Simulation summary

[rSCAN] Cl6Na2Pd in R-3, atomically thin sheet, 4-layer-thick film: ionisation energy = 8.16 eV
[LDA] I3Re in P21/m, Mo_{Re} defect (7-fold site), 1 out of 6: net spin magnetisation per cell = 0.981 μB, maximum local spin moment = 0.241 μB
[PBEsol] IrSiSr in P4/nmm, (100) facet, film thickness 6.1 Å: work function φ = 3.10 eV
[PBEsol] Cl4Li2Mg in Cmmm, Sb_{Mg} defect, 1 out of 4: net spin magnetisation per cell = 1 μB, maximum local spin moment = 0.327 μB